DFT results

A C atom (in C3H9ClSbSiTe; bonded to 3 H and Si; one of 3 alike) of the adsorbed product of the step O-SbCl2* + Te(SiMe3)2 → O-SbCl(Te(SiMe3))* + SiMe3Cl (earlier: SbCl3 binds at O-H and loses Cl as HCl) on α-cristobalite SiO2(101) surface with 4.9 single silanol groups per nm² (coverage 0.61 per nm²) was studied in r2SCAN ΔSCF on r2SCAN+rVV10 geometries (remark: not checked against measurements; the product may have lower forms; less sure, as electrons probably drifted into a level that the hole pulls down), where its core-level C 1s binding-energy shift (relative to C bonded to 3 H and Si in gaseous Te(SiMe3)2) equals -0.33 eV and its final-state (screening) part of the C 1s shift (relative to C bonded to 3 H and Si in gaseous Te(SiMe3)2) equals -0.51 eV.